Simulation summary

ωB97M-V//ωB97X-D3(BJ) gives TaFCl3 → TaFCl2 + Cl (gas phase) (remark: not checked against measurements; a ground state's spin is unsure; spin-contaminated) a bond strength (BDE, 0 K) of 4.20 eV.

ωB97M-V//ωB97X-D3(BJ) gives gaseous c-C3F6O (name: hexafluoropropylene oxide) (remark: not checked against measurements; spin-contaminated) a VDE of the anion after isomerisation of 4.94 eV.

optB88-vdW//rev-vdW-DF2 gives *SiFI3 → *SiI3 + *F on C54-TiSi2(111) (Si-terminated) (remark: not checked against measurements) a ΔE of reaction with adsorbates at infinite separation of -0.68 eV.

ωB97X-D3(BJ) gives gaseous MoBr4⁺ (doublet, cation of: molybdenum tetrabromide) a stockholder (Hirshfeld) charge on Mo of 0.61 e, a Hirshfeld partial charge on each bromine atom of 0.10 e, a net Hirshfeld spin population at the Mo site of 0.75 and a Hirshfeld ρs per Br atom of 0.06.

harmonic transition-state theory on RPBE//rev-vdW-DF2 predicts that the splitting of COOH* into CO* and OH* on the tetragonal MoSi2(112) surface with silicon as the outermost layer has a log10 of the forward rate constant in s⁻¹ at 200 °C of 9.0, a log10 of the forward rate constant in s⁻¹ at 300 °C of 9.9, a log10 of the forward rate constant in s⁻¹ at 400 °C of 10.6 and a log10 kb (s⁻¹ per site, unit coverages) at 300 °C of -0.1.

detailed balance with unit sticking on rev-vdW-DF2 predicts that AlBrI2 adsorbed on Al-terminated Al3Ti(110) (remark: this method missed its lab check on binding energies) has a log₁₀ of the desorption rate coefficient in s⁻¹ at 200 °C of -7.0, a log₁₀ of the desorption rate coefficient in s⁻¹ at 300 °C of -2.8 and a log₁₀ of the desorption rate coefficient in s⁻¹ at 400 °C of 0.2.

r2SCAN-D4/SMD//B3LYP-D4 with no outer waters predicts that the aqueous conversion of [Bi(C3H4N2)(H2O)7]³⁺ (dodecahedral, singlet, ligand bound by 1 ring N, protonated at ring N) to [Bi(C3H4N2)(H2O)5]³⁺ (pentagonal pyramidal, singlet, ligand bound by 1 ring N, protonated at ring N) (balanced by liquid water; ligand, in any protonation state: imidazole) (remark: not checked against measurements) has a Gibbs energy change under standard-state conditions at 25 °C of 10.5 kJ/mol.

LAK on r2SCAN geometries predicts that an O atom (bonded to 2 In and 2 Zn; 2.56 Å from the defect) at interstitial H (charge +1; as a hydroxyl; nearest metals In at 2.6 Å, In at 2.7 Å, In at 2.8 Å, Ga at 2.8 Å and Zn at 2.9 Å) in amorphous InGaZnO4 (cooled at 270 K/ps) (remark: such values missed their lab check; a learned potential made the glass; includes a lasting rearrangement of the glass) has an electric quadrupole coupling constant C_Q of the O-17 nucleus of 3.10 MHz.

r2SCAN+rVV10 gives a polar o-phase (Pca21) ZrO2 (010) film with 6 layers of metal ions and vacuum on both sides (polar axis along c, under +1.5% biaxial strain, clean surfaces) (remark: not checked against measurements; it may have no barrier to the lower form; only metastable) a surface stress component parallel to the 5.16 Å lattice vector (positive = tensile) of -2.55 N/m, a surface stress σs perpendicular to the 5.16 Å cell vector (negative if compressive) of 1.03 N/m and a shear surface stress abs(f12) (axis 1 along the 5.16 Å lattice vector) of 0.01 N/m.

RPBE//r2SCAN+rVV10 gives the reaction Al* + F* + Hhfac(g) → Al(hfac)* + HF(g) at a top Al atom (originally bonded to 2 O and 2 F) on a-Al2O3 with an areal fluorine density of 7.2×10¹⁴ cm⁻² (A = 1.11 nm² per surface cell) (remark: not checked against measurements; one patch of a glass that a learned potential made; the surface is metastable, as it has a lower form) a ΔE_uptake of the ligand of 0.30 eV.

LC-ωPBE-D3(BJ)/SMD//B3LYP-D4 with no outer waters gives the aqueous conversion of [Mg(C2O4)(H2O)4] (octahedral, singlet, ligand bound by 2 carboxyl O) to [Mg(C2O4)(H2O)3] (trigonal bipyramidal, singlet, ligand bound by 2 carboxyl O) (balanced by liquid water; ligand, in any protonation state: oxalate) (remark: not checked against measurements) a Gibbs energy change under standard-state conditions at 25 °C of 9.8 kJ/mol.

HSE06 (relaxed in HSE06) predicts that O-site vacancy in amorphous quaternary In–Ga–Zn–O, In:Ga:Zn = 2:3:1 (174-atom supercell, sample 1, EF at the CBM, referenced to ½O2) (remark: a learned potential made the glass; not checked against measurements) has a formation energy E^f[X^q] of the lowest-energy site, q = +2 of 2.12 eV and a formation energy E^f[X^q] of the lowest-energy site, q = 0 of 2.49 eV.

harmonic transition-state theory on optB88-vdW//rev-vdW-DF2 gives the reaction Ru(dmpd)2* → Ru(CH3C(CH2)CHC(CH2)CH2)(dmpd)* + H* on Ru(10-15) (dmpd: 2,4-dimethylpentadienyl) (remark: the same calculation in rev-vdW-DF2 missed its lab check on barriers) a log10 of the forward rate constant in s⁻¹ at 200 °C of 6.1, a log10 of the forward rate constant in s⁻¹ at 300 °C of 7.2, a log10 of the forward rate constant in s⁻¹ at 400 °C of 8.0, a log10 kb (s⁻¹ per site, unit coverages) at 300 °C of -6.7 and a log10 of the reactive uptake coefficient per gas-surface collision at T = 300 °C of 0.0.

HSE06-D3(BJ)//r2SCAN+rVV10 gives the reaction H* + H* → H2(g) (recombinative desorption) at the two atoms of the upper terrace's last dimer (Ge-H and Ge-H) on otherwise clean Si(001)-2×1 with rebonded SB steps (4.73 nm² cell) (remark: not checked against measurements; a structure isn't fully relaxed; the steps were kept buckled, though a level form with spins is lower in some methods) a reaction energy to the separated products of 1.26 eV, a pre-desorption reaction energy (to adsorbed products) of 1.17 eV and a desorption energy of the volatile product of 0.09 eV.

scalar-relativistic MP2 gives an isolated pair of neutral Rh and Xe atoms (lowest electronic state found, relative to the separate atoms) (remark: not checked against measurements) a two-body interaction energy at 0.8 Å separation of 676.2 eV, a two-body interaction energy at 0.9 Å separation of 430.5 eV, a two-body interaction energy at 1 Å separation of 276.2 eV, a two-body interaction energy at 1.1 Å separation of 176.3 eV, a two-body interaction energy at 1.2 Å separation of 113.0 eV and a two-body interaction energy at 1.3 Å separation of 72.91 eV.

r2SCAN+rVV10 predicts that the etch step (*Ge)2(*GeCl)GeCl + H2O(g) → (*Ge)2(*GeCl)Ge(OH) + HCl(g) (H2O replacing Cl) on (2×1) Ge(100) with one chlorine atom chemisorbed on each atom of the surface dimers (1.28 nm² slab model) has a Ge–O distance of the newly created bond at the product geometry of 1.78 Å.

DLPNO-CCSD(T)/CBS//B3LYP-D4 plus ωB97M-V/SMD solvation predicts that the aqueous oxidation of the Si-P bond of SiH2(OH)-PH2 (a cluster model of phosphorus-doped silicon) by H2O2 (3 further explicit waters, etchant at 1 mol/L, an alternative to the lowest path found, multistep oxidation) (remark: this method missed its lab check) has a ΔG‡ at 25 °C (maximum rise in G from the reactants or any prior minimum) of 109.4 kJ/mol.

DD-PBE0 + transition-state theory with r2SCAN prefactors gives interstitial H in amorphous In-Ga-Zn oxide (In:Ga:Zn = 10:1:1) (177-atom sample no. 4) (remark: a learned potential made the glass; the activation energy is too high, to judge by measurements) a log10 of the defect diffusivity in cm²/s, charge +1, 100 °C of -21.6, a log10 of the defect diffusivity in cm²/s, charge +1, 200 °C of -17.5, a log10 of the defect diffusivity in cm²/s, charge +1, 300 °C of -14.9 and a log10 of the defect diffusivity in cm²/s, charge +1, 400 °C of -13.0.

rev-vdW-DF2 gives the reaction HCOOH* → HCOO* + H* on Ir(111) precovered with 11.6 F per nm² (1.03 nm² cell) (remark: not checked against measurements) a ΔE of reaction with adsorbates at infinite separation of -0.12 eV.

r2SCAN on HSE06 geometries gives B substituting for Si (B_Si) in zinc-blende SiC (3C polytype, charge 0, spin 1/2, about C3v symmetry, nucleus: Si with 4 C at 1.89 Å, 4.65 Å from the atom with the most spin, mean of 3 alike) (remark: the isotropic part lacks core polarization) a Fermi-contact hyperfine coupling a for silicon-29 of -2.40 MHz and a ²⁹Si anisotropic hyperfine parameter b (with A∥ = a + 2b) of -1.06 MHz.

HSE06 on r2SCAN+rVV10 geometries gives monoclinic P21/c Hf0.5Zr0.5O2 with 6.25% cation-site Al doping and 1.56% of O sites vacant for charge compensation (polar-phase (111) in-plane lattice, ε∥ = +2%, this phase in its lowest-energy epitaxial orientation, single quasirandom Hf15Zr15Al2O63 supercell) (remark: not checked against measurements) a HOMO offset relative to the polar Pca2_1 film, with levels aligned at the anions of -0.10 eV and an anion-aligned conduction band edge, with the polar Pca21 film's conduction band edge as zero of 0.25 eV.

transition-state theory on ωB97M-V//r2SCAN+rVV10 gives the reaction Ru(tmm)(CO)3 → Ru(tmm)(CO)2* + CO (Ru(tmm)(CO)3 = tricarbonyl(trimethylenemethane)ruthenium) at a full inhibitor layer of bis(dimethylamino)dimethylsilane (bound by SiMe2(NMe2)2 + H* → SiC4H12N* + C2H7N; 1.7 per nm²) on amorphous HfO2 with 6.7 OH per nm² (1.19 nm² cell, gas at 10 Pa) (remark: not checked against measurements; one patch of a glass that a learned potential made; with estimated vibrations) a log10 of the net turnover frequency in s⁻¹ at 150 °C, neglecting competing reactions of -14.0, a log10 of the net turnover frequency in s⁻¹ at 250 °C, neglecting competing reactions of -11.4 and a log10 of the net turnover frequency in s⁻¹ at 350 °C, neglecting competing reactions of -9.6.

HSE06 on r2SCAN geometries predicts that an O atom (bonded to 3 In; 3.63 Å from the defect) at interstitial H (charge +1; as a hydroxyl; nearest metals Zn at 2.3 Å, Zn at 2.3 Å, In at 2.6 Å, Ga at 2.8 Å and In at 3.0 Å) in a-InGaZnO (In:Ga:Zn = 2:1:1) (remark: such values missed their lab check; a learned potential made the glass) has an electric quadrupole coupling constant C_Q of the O-17 nucleus of 5.14 MHz.

optB88-vdW//rev-vdW-DF2 gives the Al(C2H5)2* fragmentation step giving Al(C2H5)* + C2H5* on a CoAl(110) slab with an Al/Co mixed termination (remark: the same calculation in rev-vdW-DF2 missed its lab check) an activation energy from the adsorbed reactant of 0.02 eV.

PBE0-D3(BJ)//ωB97X-D3(BJ) predicts that the gas-phase silylation Rh(CH2CHCHCH2)Cp + SiH4 → Rh(CH2CHCHCH2)(SiH3) + CpH (remark: not checked against measurements) has a ΔrH(298 K) of 181.4 kJ/mol.

HSE06 on r2SCAN geometries gives interstitial Fe at the perfect 60° dislocation in Si in Fd-3m (Burgers vector 1/2⟨110⟩, line along ⟨110⟩, glide plane (111), core structure: glide set, with a 5/7 ring and its core atoms paired along the line, one defect per 15.4 Å of line) (remark: the same calculation in r2SCAN missed its lab check) a dislocation binding energy of the defect with charge +1, positive if attractive of 0.18 eV and a dislocation binding energy of the defect with charge 0, positive if attractive of 0.27 eV.

HSE06 on r2SCAN geometries predicts that an O atom (neighbours Ga at 1.89 Å (which has 4 O), Ga at 1.90 Å (3 O), Ga at 2.05 Å (6 O), Ga at 2.34 Å (5 O); 3.51 Å from the defect) at an O vacancy holding one H (charge 0; as H on metal; the missing O was bonded to 3 Ga; nearest metals Ga at 1.6 Å, Ga at 2.1 Å, Ga at 2.1 Å, Zn at 3.4 Å and Ga at 3.5 Å) in amorphous Ga-Zn oxide (Ga:Zn = 2:1) (remark: a learned potential made the glass; this form is never the stable one in HSE06) has an integrated s spin density within the atom's PAW sphere of 0.005 electrons and a p-projected spin density integrated over the atomic PAW sphere of 0.040 electrons.

ωB97X-D3(BJ) predicts that the reactant complex of the gas-phase abstraction Rh(Me-amd)(CO)2 + OH → Rh(CH3NC(CH2)NCH3)(CO)2 + H2O (doublet; Me-amd: N,N'-dimethylacetamidinate) has a S − S(separated reactants) at 298 K and 1 bar of -151.0 J/(mol K), a d(Rh–O) of the additional bond between the reactants of 2.13 Å, a Rh-O Mayer bond order (extra bond between the reactants) of 0.82, a Hirshfeld fragment charge (first reactant) of 0.34 e and a net unpaired spin population on the atoms from the first reactant of 0.73.

detailed balance with unit sticking on rev-vdW-DF2 predicts that CH3OH adsorbed on the Al-terminated θ-CuAl2(001) surface (remark: this method missed its lab check on binding energies) has a log₁₀ of the desorption rate coefficient in s⁻¹ at 200 °C of 8.3, a log₁₀ of the desorption rate coefficient in s⁻¹ at 300 °C of 9.7 and a log₁₀ of the desorption rate coefficient in s⁻¹ at 400 °C of 10.6.

r2SCAN+rVV10//rev-vdW-DF2 gives CCCCC(a) → CCCC(a) + C(a), CoSi2(111), Si termination (remark: not checked against measurements; the surface itself rearranges) a ΔE of reaction with adsorbates at infinite separation of 0.80 eV.

r²SCAN predicts that Sb substituting for N (Sb_N) in β-Si3N4 (3-fold Si-coordinated N site, mean distance 1.74 Å, total magnetic moment 1 μB for q = +3 and 0 μB for q = +2, metastable configuration for q = +2) (remark: it has rearranged away from the named sites; such energies were too low in their lab check) has a vertical photoluminescence energy for electron capture at charge +3 of 4.18 eV and a vertical absorption energy for exciting a valence band electron to the defect at charge +3 of 0.81 eV.

HSE06 ΔSCF on r2SCAN+rVV10 geometries gives a surface Ga atom (bonded to 3 As, and to Cl of the adsorbate; 0.3 Å below the adsorbate-free surface's top heavy atom) beside the adsorbed product of the step HfCl4 → HfCl3* + Cl* on clean GaAs(110) (areal coverage of 0.74 per square nanometer) (remark: its lab check passed, but had no case like this; its calibration, in a metal, may not carry over; the product may have lower forms) a Ga 2p3/2 BE (vs. E_vac of the adsorbate-free surface, one-point calibration to experiment) of 1121.98 eV.